DFT results

Task: estimate the r2SCAN+rVV10 result for tetrakis(ethylmethylamido)hafnium adsorbed on a full inhibitor layer of butanal (bound by butanal → C4H7O* + ½ H2; 3.8 per nm²), less one molecule per cell, on Ru(0001) (clean surface) (1.57 nm² supercell) (remark: not checked against measurements).
Answer: E_ads of the molecule (negative = bound) -1.21 eV

Task: estimate the hybrid DFT (HSE06) result for AuYSi (No. 194) (after r2SCAN structural relaxation).
Answer: average carrier speed at the Fermi level 6.15 ×10⁵ m/s

Task: estimate the ωB97X-D3(BJ) result for gaseous IF4 (name: iodine tetrafluoride).
Answer: E_ZPE 0.209 eV, harmonic frequency of the softest vibrational mode 118 cm-1 and highest harmonic frequency 618 cm-1

Q: What does harmonic transition-state theory on RPBE//rev-vdW-DF2 give for the reaction Ni(iPr-amd)2* → Ni(iPr-amd)* + iPr-amd* on Ni/Si-terminated NiSi(111) (iPr-amd: N,N'-diisopropylacetamidinate) (remark: the barrier may be far too high, as the path may not begin at the reactant's lowest pose)?
A: The log10 of the forward rate constant in s⁻¹ at 200 °C is 1.8, the log10 of the forward rate constant in s⁻¹ at 300 °C is 3.6, the log10 of the forward rate constant in s⁻¹ at 400 °C is 4.9, the lg(k_rev/s⁻¹) at 300 °C, site-normalised, unit coverages is -23.4 and the log10 of the reaction probability per incident gas molecule at 300 °C is -17.7.

Q: What does RPBE at r2SCAN's lattice give for the C–H complex (C(Si)–H(i)) in alpha-quartz silica (charge +1, C1 symmetry, local vibrational mode: the highest of 6, mainly a stretch of O-H)?
A: The harmonic wavenumber is 3626 cm-1.

Task: estimate the rev-vdW-DF2 on r2SCAN+rVV10 geometries result for one H2 molecule in amorphous Ga2O3 network (at the migration bottleneck of one glass model, inside a ring with 4 Ga and 4 O members, centred 1.98 Å from the nearest atom before gas insertion, tightest contact 1.89 Å from guest H to host O) (remark: not checked against measurements; a learned potential made the glass; for the intact gas, which may also react with the glass).
Answer: permeation barrier (highest point on the lowest-barrier path through the glass, relative to the free gas) 1.54 eV

Q: What does LDA on PBEsol geometries give for randomly distributed substitutional Al on Ru sites in Al3Ru2 (No. 139) (30% of Ru sites, equivalent to 12.0 per 100 total lattice sites)?
A: The density of states at the Fermi level is 0.25 states/(eV atom).

Q: What does rev-vdW-DF2 give for the cross-layer V_S–O_S complex in freestanding single-layer 2H-MoS2?
A: The thermodynamically stable charge state with the Fermi level at mid-gap is 0.00 e.